{"formula": "intermediate complex in the ligand exchange NbI₅ + TiCl₄ → NbClI₄ + TiCl₃I in the gas phase", "case": "singlet spin state, old bonds retained alongside the new", "xc": "ωB97X-D3(BJ)", "Ti-I distance (bond that the reaction forms) [Å]": 2.83, "Ti-I Mayer bond order (bond that the reaction forms)": 0.58}